Computed values

- ordered Ge0.25Si0.75 (No. 12), (100) slab, H-capped slab of thickness 12.6 Å: DFT-PBEsol VBM depth below vacuum 4.62 eV
- ordered Cd0.5Zn0.5Te (No. 160), (11-20) slab, 6.6-Å-thick slab: DFT-PBEsol VBM depth below vacuum 5.24 eV
- BiSbS3 (No. 11), 2D sheet, 2-layer: r2SCAN+D3(BJ)-ATM VBM depth below vacuum 6.02 eV
- AlBN2, (11-20) film, about 7 Å thick (on the ordered crystal's own axes), with In for the outermost Al: DFT-r2SCAN VBM depth below vacuum 4.11 eV
- InGa5P3As3 (No. 157), (10-10) slab, 18.1-Å-thick slab: HSE06@PBE VBM depth below vacuum 5.32 eV
- Sn2SSe (Pmc21), sheet, 1 layer: DFT (LDA) VBM depth below vacuum 4.69 eV
- Bi2InSbTe6 (Cm), sheet, 1 layer: r2SCAN+D4 (remark: doubtful) VBM depth below vacuum 5.26 eV
- zinc blende HgS, (110) slab, 10.4-Å-thick slab: DFT-PBEsol VBM depth below vacuum 5.51 eV; vs experiment: HgS (phase not stated): ionisation energy = 5.9 eV (photoelectric threshold)
- LiI, (110) film, about 11 Å thick, with Cl for the outermost I: HSE06@PBE VBM depth below vacuum 5.37 eV
- wurtzite CdTe, (10-10) slab, 15.9-Å-thick slab: PBE0@PBE VBM depth below vacuum 6.09 eV; vs experiment: CdTe (F-43m): ionisation energy = 5.78 eV
- rock salt RbBr (No. 225), (110) slab, 9.7-Å-thick slab: DFT (LDA) VBM depth below vacuum 5.34 eV
- CsI3 (No. 62), (010) slab, 13.6-Å-thick slab: DFT (LDA) VBM depth below vacuum 5.89 eV